Simulation summary

| crystal | symmetry | functional | remark | energy of mixing from GeSiCSn and PbSiCSn in the Cm structure [meV/atom] |
|---|---|---|---|---|
| PbGe2Si3C3Sn3 | Cm | r2SCAN meta-GGA | doubtful: the cell and its end members may not have kept one structure | 54.2 |
| Pb2GeSi3C3Sn3 | Cm | SevenNet-0 (machine-learned potential) | doubtful: the cell and its end members may not have kept one structure | 56.94 |